DFT results

Task: estimate the HSE06 result for the monoclinic Cs$_2$KMn$_3$F$_{12}$ (1 1 1) surface in C2/c (terminated by CsF (out of CsF$_2$) over F, CsF (out of CsF$_2$) and F, from the bulk band edges).
Answer: electron affinity 3.6 eV

Task: estimate the r²SCAN result for the olivine-type NaYGeO$_4$ (0 1 0) surface (terminated by half a layer of Na over O, from the bulk band edges).
Answer: ionization energy 6.4 eV

Task: estimate the r2SCAN+rVV10 result for GaIrS3 in P21/m.
Answer: layer electron affinity 4.44 eV, layer thickness between outermost nuclei 6.44 Å, layer spacing in the crystal 9.13 Å and shortest contact between layers 3.56 Å

Task: estimate the r2SCAN+rVV10 result for the triclinic C$_3$H$_8$Cl$_5$N$_2$NaO$_2$Os (1 0 0) surface in P$\bar{1}$ (terminated by H over H, C (out of CHN), N (out of HNClO), Cl, C, HClO (out of HNClO), H, HN (out of CHN), C, NaOs and H).
Answer: surface energy 0.2 J/m2

Task: estimate the r²SCAN result for the cubic MnCo (1 1 0) surface in Pm$\bar{3}$m (terminated by MnCo over MnCo).
Answer: moment within spheres of topmost atoms (Mn) 3.54 μB and moment within spheres of topmost atoms (Co) 1.77 μB

Q: What does r²SCAN give for the monoclinic SrBeF$_4$ (0 1 0) surface in P2$_1$/c (terminated by SrF over F, from the bulk band edges)?
A: The electron affinity is -0.7 eV.

Task: estimate the r²SCAN result for the wurtzite BP (11$\bar{2}$0) surface (terminated by BP over BP).
Answer: surface energy 1.7 J/m2

Task: estimate the r²SCAN result for Si on As's site next to Si on As's site in cubic BAs in F-43m.
Answer: lowest energy found relative to the nearest pair (charge -2, 4.78 Å apart) -0.14 eV